Simulation summary

With PBEsol+DMFT, we obtain for NbNi4 [R-3m] a largest persistent d-electron local moment in the paramagnet of 0.334 μ_B, a highest instantaneous on-site magnetic moment of the d electrons of 1.723 μ_B and a m*/m_band of 2.175.
With PBEsol+DMFT, we obtain for LaY2Co4Ga2 [C2/m] (+2.25% uniaxial strain along [001], other dimensions held) a largest persistent d-electron local moment in the paramagnet of 0.430 μ_B, a highest instantaneous on-site magnetic moment of the d electrons of 1.509 μ_B and a m*/m_band of 1.558.